First-principles data

crystal  symmetry  case  method  result
tetragonal CaCu6Ge2  P4/mmm, tetragonal  -  r2SCAN+rVV10  adhesion energy per unit area on α-Al2O3(0001) calculated with r2SCAN+rVV10 1.85 J/m^2; r2SCAN+rVV10 adhesion-to-cohesion ratio on (0001) sapphire 0.68
tetragonal GdPt2Si2  P4/nmm, tetragonal  -  r2SCAN+rVV10  adhesion energy per unit area on α-Al2O3(0001) calculated with r2SCAN+rVV10 1.57 J/m^2; γ_int with sapphire(0001) (r²SCAN+rVV10) 2.19 J/m^2; r2SCAN+rVV10 adhesion-to-cohesion ratio on (0001) sapphire 0.48
hexagonal KBaHg6  P-6m2, hexagonal  -  r2SCAN+rVV10  adhesion energy per unit area on α-Al2O3(0001) calculated with r2SCAN+rVV10 1.24 J/m^2; r2SCAN+rVV10 adhesion-to-cohesion ratio on (0001) sapphire 1.2
monoclinic SrPdPtBi2  P2_1/m, monoclinic  -  r2SCAN+rVV10  adhesion energy per unit area on α-Al2O3(0001) calculated with r2SCAN+rVV10 1.22 J/m^2; γ_int with sapphire(0001) (r²SCAN+rVV10) 1.73 J/m^2; r2SCAN+rVV10 adhesion-to-cohesion ratio on (0001) sapphire 0.74
orthorhombic SrMg5Si2  Immm, orthorhombic  partner: sapphire(0001), face: (0 0 1)  r2SCAN+rVV10  adhesion energy per unit area on α-Al2O3(0001) calculated with r2SCAN+rVV10 1.74 J/m^2; r2SCAN+rVV10 adhesion-to-cohesion ratio on (0001) sapphire 0.99